Compound & Symmetry & Case & Theory & Result \\
\hline
cubic NbCo5 & F-43m & neutral cobalt vacancy (V_Co) (6-fold site), cell size N_atoms = 24 & HSE12s & density of states within about 0.4 eV of the Fermi energy 0.395 states/eV per atom; spin polarisation of the electronic states near the Fermi level -30.32 %; M_tot per cell 31.09 μ_B; max. atomic spin moment ms 2.159 μ_B \\
cubic LaCu3O4 & Pm-3n & silver incorporated on the copper sublattice (Ag_Cu), on 1 of 12 sublattice sites & r²SCAN+rVV10 & energy of substitution 0.47 eV \\